We ran DFT-PBE on a (101̄0)-oriented slab of ordered Ta₀.₅Nb₀.₅N (about 10 Å thick, with P for the outermost N) and found that its density of states within about 0.2 eV of the Fermi level is 0.462 states/eV per atom. We ran RPBE on the (111) face of cubic manganese metal (Fm3̄m, cubic) (18.2 Å film) (remark: doubtful) and found that its density of states within about 0.2 eV of the Fermi level is 1.366 states/eV per atom. We ran DFT-PBEsol on the (110) surface of CaGa2C2 (P2/m) (7.7 Å film) (remark: doubtful) and found that its density of states within about 0.2 eV of the Fermi level is 0.256 states/eV per atom. When monoclinic PdTa₂S₃Se₃ (Cm, monoclinic) is calculated with PBE+D3(BJ), the density of states within about 0.2 eV of the Fermi level is 0.148 states/eV per atom. When monoclinic HfTiSe₂Te₂ (Pm, monoclinic) is calculated with DFT (LDA), the density of states within about 0.2 eV of the Fermi level is 0.323 states/eV per atom. We ran DFT-PBE on monoclinic ordered TiSi₁.₅Ge₀.₅ (C2, monoclinic) and found that its density of states within about 0.2 eV of the Fermi level is 0.377 states/eV per atom. We ran DFT-PBEsol on the (110) face of tetragonal HfWFe₂ (P4/mmm, tetragonal) (6.4 Å film) and found that its density of states within about 0.2 eV of the Fermi level is 0.757 states/eV per atom, its spin polarisation near the Fermi level is -0.02 % and its largest spin moment on one atom is 1.035 μB. We ran DFT-PBEsol on eta-AuSn₄ (Ccce, orthorhombic) and found that its density of states within about 0.2 eV of the Fermi level is 0.442 states/eV per atom. We ran r²SCAN+D3(BJ) on the (110) surface of Li2GaPTe (P4/mmm) (10.1 Å film) (remark: doubtful) and found that its density of states within about 0.2 eV of the Fermi level is 0.251 states/eV per atom. We ran DFT (LDA) on the (001) surface of B20 MnSi (P213) (9.1 Å film) and found that its density of states within about 0.2 eV of the Fermi level is 0.606 states/eV per atom, its spin polarisation near the Fermi level is -21.12 % and its largest spin moment on one atom is 3.150 μB. When the (100) face of orthorhombic IrCo₂ (Immm, orthorhombic) (3.9 Å film) is calculated with revPBE (remark: doubtful), the density of states within about 0.2 eV of the Fermi level is 2.472 states/eV per atom. When a (010)-oriented slab of lanthanum nickel carbide (about 9 Å thick (on the ordered crystal's own axes)) is calculated with DFT-PBEsol, the density of states within about 0.2 eV of the Fermi level is 0.478 states/eV per atom.